the gas-phase ion-pair formation e⁻ + YCl3(NHMe2) → YCl3⁻ + HNMe2⁺ + e⁻ | PBE0-D3(BJ)//ωB97X-D3(BJ) (remark: not checked against measurements) | thermochemical threshold at 0 K 8.17 eV